Simulation summary

Mn₃YO₅ (No. 194)
functional: DFT-r2SCAN
B0: 146 GPa

Th₃PtH₄O₄ (No. 123)
functional: DFT-r2SCAN
B0: 162 GPa

CoMnHf₂ (No. 225), double counting: fixed, bands: pbesol, kelvin: 600
functional: PBEsol+DMFT at 600 K with a fixed double counting
magnetic-ion contribution to the states at the poorer edge of the DMFT gap (0 if there is no gap or a wide band sets it): 0.00 %

CoVWN4 (Imm2)
functional: DFT-r2SCAN
V/N: 10.7 Å3/atom